DFT results

polar orthorhombic HfO2 (space group 29) with cation-site Ca at 6.25% and compensating O vacancies on 3.12% of the O sublattice, biaxially strained (+2%) (001) film, one Hf30Ca2O62 special quasi-random supercell, monodomain state, direction 1 the long axis and direction 3 the polar axis, with P measured from fluorite; DFT-LDA (remark: not checked against measurements); substrate-clamped piezoelectric constant d33,f in the out-of-plane direction -5.05 pm/V
polar orthorhombic (Pca21) ZrO2 with Sb on 12.5% of the cation sites and compensating vacancies on 3.12% of the O sites, stress-free, one quasi-random Zr28Sb4O62 cell, single domain, axis 1 the long one and 3 along the polarization as counted from fluorite; DFT-LDA (remark: not checked against measurements; functionals disagree widely); piezoelectric strain coefficient d33,f of a laterally clamped film, along c -5.27 pm/V